First-principles data

| crystal | space group | case | functional | remark | result | experimental value |
|---|---|---|---|---|---|---|
| Al3Ga2N4As | Imm2 | - | MS2 | - | density of states within about 0.2 eV of the Fermi level 0.110 states/eV per atom | - |
| Ga4Br7 | R-3m | +1.5% biaxial strain in (0001), no Poisson relaxation | r²SCAN | - | hole mass (harmonic mean over directions) 2.851 m_e; energy relative to the unstrained cell 1.102 meV/atom; mean in-plane stress, positive in tension 0.469 GPa | - |
| CoGe | P-3m1 | - | GGA-PBEsol | - | density 7.935 g/cm³; mean distance to the nearest neighbour 2.498 Å; lattice constant a 2.720 Å; lattice constant c 12.89 Å; mean distance from the Ge site to its 12 nearest neighbours 2.804 Å | CoGe (Ni3Sn4 type, C2/m): density = 8.24 g/cm³ (pycnometric) |
| NiTiSi2 | Pmn21 | - | AM05 | - | formation energy -0.68 eV per atom | - |
| K2P4S7 | C2/c | - | r²SCAN | - | formation energy -0.52 eV per atom | - |
| Zr3SnO8 | Amm2 | - | GGA-PBEsol | - | mean electron effective mass 0.63 electron masses | - |
| WTaS2Se2 | P3m1 | ε_biax = -1.5% in the (0001) plane | PBE+D3(BJ) | - | volume 18.8 Å³ per atom | - |
| Mo3W | P2/m | ε_biax = -3% in the (001) plane | GGA-PBEsol | - | lattice constant a 2.639 Å; lattice constant b 4.305 Å; lattice constant c 5.344 Å; density 13.06 g/cm³; mean distance to the nearest neighbour 2.639 Å; shortest distance from W to its first shell of neighbours 2.639 Å | - |
| O3-NaVS2 | R-3m | - | LDA | doubtful: it includes the strain energy of another functional's geometry | energy relative to the R3m structure -15.20 meV/atom | - |
| ZrHfBa2P4 | P4mm | ε_biax = +1% in the (001) plane | GGA-PBEsol | - | computed band gap 0.00 eV | - |
| SbAs7 | Pm | +0.5% biaxial strain in the (100) plane | PBE+D3(BJ) | - | lattice constant a 6.653 Å; lattice constant b 3.871 Å; lattice constant c 7.236 Å; density 6.065 g/cm³; mean distance to the nearest neighbour 2.559 Å; shortest distance from Sb to its first shell of neighbours 2.692 Å | - |
| LiSc2NaO4 | C2/m | - | SevenNet-0 (machine-learned potential) | - | shear modulus (Hill average) 54.71 GPa; Young's modulus (Hill average) 138.5 GPa | - |
| Ti2CaBaO6 | P4/mmm | +4.5% biaxial strain in (110), no Poisson relaxation | r²SCAN | - | mean electron effective mass 0.67 electron masses | - |
| brookite TiO2 | - | ε_biax = +1.2% in the (001) plane | GGA-PBEsol | - | energy relative to the unstrained cell 2.698 meV/atom; mean in-plane stress, positive in tension 3.693 GPa | - |
| Sr3ZrTi2O9 | Cmmm | -1.5% biaxial strain in the (001) plane | MACE-MPA-0+D3(BJ) (machine-learned potential) | - | energy relative to the unstrained cell 7.055 meV/atom; mean in-plane stress, positive in tension -6.076 GPa | - |
| LiSbO2 | Pmma | +3% biaxial strain in the (001) plane, other dimensions held | HSE06@PBE | - | computed band gap 2.59 eV | - |